- Ti2Si2MoC5 (P3m1): WC mean density of states in a window of roughly ±0.4 eV centred on EF 0.324 states/eV per atom
- K2TaSnO6 (#225), Sn_i^× defect, 30-atom cell: DFT (r2SCAN) mean density of states in a window of roughly ±0.4 eV centred on EF 0.088 states/eV per atom
- V3Rh5 (#38), Vac_Rh^× defect (site 3 of 3), 32-atom cell: AM05 mean density of states in a window of roughly ±0.4 eV centred on EF 1.081 states/eV per atom
- SnGe11 (#146), Ge_Sn^× defect, 48-atom cell: hybrid DFT (HSE06) mean density of states in a window of roughly ±0.4 eV centred on EF 0.016 states/eV per atom